Calculated properties

## monoclinic Rb2LaInBr6 (#14)
r²SCAN+rVV10 results
mean Bader charge (Rb): 0.86 e
mean Bader charge (La): 2.00 e
mean Bader charge (In): 0.75 e
mean Bader charge (Br): -0.74 e